Computed values

BaVAg6 (C2/m, No. 12) | r2SCAN | ρ_calc 8.21 g/cm³ | energy relative to competing phases 50 meV per atom | cohesive energy 3.06 eV/atom | electronic density of states at the Fermi level N(E_F) 0.47 per eV per atom
NbRuIn2Sn3 (Fmm2, No. 42) | r2SCAN | ρ_calc 8.27 g/cm³ | energy relative to competing phases 95 meV per atom | cohesive energy 3.98 eV/atom | electronic density of states at the Fermi level N(E_F) 0.41 per eV per atom
Nb2Ni3P4 (P21/m, No. 11) | r²SCAN+rVV10 | ρ_calc 6.49 g/cm³ | energy relative to competing phases 48 meV per atom | cohesive energy 5.47 eV/atom | electronic density of states at the Fermi level N(E_F) 0.52 per eV per atom
HgNi4O5 (R-3m, No. 166) | r²SCAN+U | ρ_calc 8.16 g/cm³ | energy relative to competing phases 22 meV per atom
NbFe2 (Fd-3m, No. 227) | r2SCAN | ρ_calc 8.29 g/cm³ | energy relative to competing phases 8 meV per atom | cohesive energy 5.27 eV/atom | electronic density of states at the Fermi level N(E_F) 1.07 per eV per atom
La2ScN3 (P3, No. 143) | r2SCAN | ρ_calc 6.13 g/cm³ | energy relative to competing phases 87 meV per atom | cohesive energy 6.04 eV/atom
MoH2F8 (Cmc21, No. 36) | r²SCAN+rVV10 | ρ_calc 3.28 g/cm³ | energy relative to competing phases 9 meV per atom | cohesive energy 3.94 eV/atom
Y2RuO7 (P21) | r²SCAN+rVV10 | ρ_calc 4.63 g/cm³ | energy relative to competing phases 63 meV per atom | cohesive energy 5.89 eV/atom
Sc2Se3 (Fddd, No. 70) | r2SCAN | ρ_calc 4.48 g/cm³ | energy relative to competing phases -100 meV per atom | cohesive energy 5.10 eV/atom; vs lab value: density 4.55 g/cm³ (Sc2S3 type, orthorhombic, 298 K), cohesive energy 4.91 eV per atom (heats of formation)
Bi2InO2S2Cl (I4mm, No. 107) | r²SCAN+rVV10 | ρ_calc 7.17 g/cm³ | energy relative to competing phases 67 meV per atom | cohesive energy 3.73 eV/atom
AlPO4 (Fddd, No. 70) | r²SCAN+rVV10 | ρ_calc 1.64 g/cm³ | energy relative to competing phases 49 meV per atom | cohesive energy 5.95 eV/atom; vs lab value: AlPO4 (berlinite, P3121): density 2.56 g/cm³
Ca3LaGaSb4 (Pmmm, No. 47) | r2SCAN | ρ_calc 4.81 g/cm³ | energy relative to competing phases 275 meV per atom | cohesive energy 3.42 eV/atom | electronic density of states at the Fermi level N(E_F) 0.31 per eV per atom
MgZn4Fe2O8 (R3m, No. 160) | r²SCAN+U | ρ_calc 5.00 g/cm³ | energy relative to competing phases 114 meV per atom
RuSi2As4 (Pbca, No. 61), no spin | r²SCAN+rVV10 | ρ_calc 5.76 g/cm³ | cohesive energy 4.29 eV/atom
Zr7C2 (R-3m, No. 166), no spin | r2SCAN | ρ_calc 6.27 g/cm³ | cohesive energy 6.56 eV/atom | electronic density of states at the Fermi level N(E_F) 0.855 per eV per atom
La3NiO4 (Cmmm, No. 65) | r2SCAN | ρ_calc 5.44 g/cm³ | energy relative to competing phases 215 meV per atom | cohesive energy 6.37 eV/atom | electronic density of states at the Fermi level N(E_F) 0.12 per eV per atom
Zn3N2 (R-3m) | r2SCAN | ρ_calc 5.75 g/cm³ | cohesive energy 2.82 eV/atom; vs lab value: Zn3N2 (cubic D5_3 type, Ia-3): density 6.22 g/cm³
Sc2Ta3Ir5 (Pmma) | r2SCAN | ρ_calc 16.07 g/cm³ | cohesive energy 7.56 eV/atom | electronic density of states at the Fermi level N(E_F) 0.354 per eV per atom
MgBe2N2 (P-3m1, No. 164) | r2SCAN | ρ_calc 3.09 g/cm³ | energy relative to competing phases -93 meV per atom | cohesive energy 4.99 eV/atom
La2PtGe2 (P41212, No. 92) | r2SCAN | ρ_calc 8.25 g/cm³ | energy relative to competing phases 30 meV per atom | cohesive energy 5.34 eV/atom | electronic density of states at the Fermi level N(E_F) 0.39 per eV per atom
CuGe3 (P63/mmc) | r2SCAN | ρ_calc 5.89 g/cm³ | energy relative to competing phases 279 meV per atom | cohesive energy 3.60 eV/atom | electronic density of states at the Fermi level N(E_F) 0.27 per eV per atom
LaCo2AlO5 (P-1, No. 2) | r²SCAN+U | ρ_calc 6.35 g/cm³ | energy relative to competing phases 50 meV per atom
Fe3Si4O12 (P-1) | r²SCAN+U | ρ_calc 3.38 g/cm³ | energy relative to competing phases 33 meV per atom
Mn7Si2O18 (P42/mnm) | r²SCAN+U | ρ_calc 5.03 g/cm³ | energy relative to competing phases 39 meV per atom